Mo(CH2CHCH2)Cp(CO)2 adsorbed on Mo(110) precovered with 4.6 O per nm², in-plane cell area 1.75 nm² by rev-vdW-DF2 (remark: this method missed its lab check on clean surfaces; it may split as it lands) -> shift in adsorption energy vs. the clean surface (positive if weaker) 0.40 eV